- Cu4Hg2Si2S4TeSe3 in No. 1: HSE06 enthalpy of mixing ΔH_mix from the C2 end members Cu2HgSiS2Se2 and Cu2HgSiS2Te2 5.353 meV per atom